Simulation summary

| formula | system | functional | greatest force pulling the CuI back [eV/Å] | rise of the CuI at the greatest force [Å] | angle of its flight from the normal (as the CuI comes clear) [degrees] | kinetic energy of its lateral motion (as the CuI comes clear) [eV] | kinetic energy of its rotation and vibration (as the CuI comes clear) [eV] | kinetic energy of the slab (as the CuI comes clear) [eV] |
|---|---|---|---|---|---|---|---|---|
| clean Cu(111) surface after addition of 1.5 I/nm² | recoil ejection of CuI from the surface, collective kick of the CuI unit (shared ligands in) along the surface normal, outward, 9 Cu–Cu and 2 I–Cu bonds to the surface, Cu at −2.22 Å relative to the highest atom, 0.66 nm² cell, 0 K, one 5.343 eV trajectory | r²SCAN molecular dynamics | 1.78 | 1.32 | 15 | 0.02 | 0.47 | 0.21 |